Task: estimate the rev-vdW-DF2 result for the dissociation step *Ir(C2H4)(CO)3 → *Ir(CO)3 + *C2H4 on the (111) facet of Ir (remark: an earlier saddle may be higher).
Answer: stretched Ir-C bond length in the TS geometry (bond breaking) 2.91 Å, imaginary frequency of the transition state (magnitude, rigid slab) 162 1/cm, net adsorbate charge at the transition state from Bader analysis -0.41 e and ZPE correction to Ea,fwd -0.12 eV

Task: estimate the r2SCAN on HSE06 geometries result for substitutional Ti on the Si site adjacent to the C vacancy (Ti(Si)–V(C)) in 4H-SiC (4H polytype, charge +1, spin 1/2, on the hexagonal site of C and the quasi-cubic site of Si, about Cs symmetry, nucleus: C with 4 Si at 1.87 to 1.93 Å, 2.87 Å from the atom with the most spin).
Answer: atomic spin population (Voronoi partitioning) 0.065 electrons

Task: estimate the rev-vdW-DF2//r2SCAN+rVV10 result for the reaction O-H* + HfCp(NMe2)3 → O-Hf(C5H5)(NMe2)2* + HNMe2 (HfCp(NMe2)3 = (cyclopentadienyl)tris(dimethylamido)hafnium) at a full inhibitor layer of butyl(dimethylamino)dimethylsilane (bound by SiMe2(nBu)(NMe2) + H* → SiC6H15* + C2H7N; 2.1 per nm²), less one molecule per cell, on a-SiO2 slab with 4.1 surface OH per nm² (A = 1.45 nm² per cell) (remark: not checked against measurements; one patch of a glass that a learned potential made; the slab has a lower form).
Answer: reaction energy from the separated reactants to the adsorbed products -1.75 eV and reaction energy to the fully separated products, referenced to the separated reactants -1.36 eV

Q: What does ωB97M-V//ωB97X-D3(BJ) give for the gas-phase negative-ion formation process SBr + e⁻ → Br + S⁻ (remark: not checked against measurements)?
A: The thermochemical threshold at 0 K is 0.37 eV.

Q: What does harmonic transition-state theory on RPBE//rev-vdW-DF2 give for N2H4(a) → NH2NH(a) + H(a) on the Ni(111) facet?
A: The lg(k_fwd/s⁻¹) at 200 °C is 5.2, the lg(k_fwd/s⁻¹) at 300 °C is 6.6, the lg(k_fwd/s⁻¹) at 400 °C is 7.7, the log10 kb (s⁻¹ per site, unit coverages) at 300 °C is 3.0 and the log10 of the probability of reaction per surface impingement from the gas at 300 °C is -7.6.

Q: What does r2SCAN+rVV10 on r2SCAN geometries give for an extra Cu atom in amorphous Zr2Al2O7 (charge +2, Fermi level at mid-gap, mean over cells' lowest sites) (remark: not checked against measurements; a learned potential made the glass; the glass settled further in some cells)?
A: The solution energy with bulk copper as the reference state is 1.42 eV and the incorporation energy relative to an isolated Cu atom is -2.72 eV.

Task: estimate the DFT (LDA) result for Al-doped monoclinic HfO2 (P21/c) with Al on 6.25% of cation sites and charge-compensating vacancies on 1.56% of O sites (-3% biaxial strain relative to the polar phase's (001) plane, lowest-energy orientation for this phase, one Hf30Al2O63 SQS cell) (remark: not checked against measurements).
Answer: orientationally averaged static dielectric constant, clamped cell 16.7, clamped out-of-plane static dielectric constant with the long axis normal to the film and the 2-fold axis in-plane 14.5, average high-frequency dielectric constant ε∞ 4.94, smallest eigenvalue of the static εr tensor at zero strain change 14.0, intermediate principal static dielectric constant (strain-clamped) 17.3 and largest principal static dielectric constant at fixed strain 18.9

Task: estimate the DFT-r2SCAN result for As on O's site in monoclinic HfO2 in P21/c (on the O site with 4 Hf neighbours at a mean 2.20 Å, net spin 0 μB at charge +3 and 1 μB at charge +2, in a metastable form at charge +2) (remark: it has rearranged away from the named sites; one charge is never the lowest (negative U); the host also self-traps holes; from an extrapolated curve; such barriers missed their lab check, and real ones can be far lower).
Answer: activation barrier for capture of a hole at charge +2, Marcus model 0.24 eV